RbTlC4O4 (space group Cm) by r2SCAN meta-GGA → net magnetization 0.0 Bohr magnetons per atom